At the DFT (r2SCAN) level, niobium at the chromium position (NbCr) in TiCrP in P-62m, hexagonal (1 in 9) shows a substitutional energy of 0.45 eV.
According to DFT (r2SCAN), neutral interstitial fluorine (F<sub>i</sub>) in MgZnO<sub>2</sub> in R-3m, rhombohedral (28-atom cell, from the pure elements) has a defect formation enthalpy ΔH<sub>f</sub> of 1.74 eV.
According to DFT (LDA), a neutral lead-on-silicon antisite defect (PbSi) (site 4 of 4) in PbSi<sub>4</sub>Ge<sub>5</sub> in Cm, monoclinic (30-atom cell) has a density of states within about 0.4 eV of the Fermi energy of 0.123 states/eV per atom.
At the DFT-PBEsol level, the (10-10) surface of TaN in P-62m (7.5 Å film) shows a surface formation energy of 2.98 J m⁻².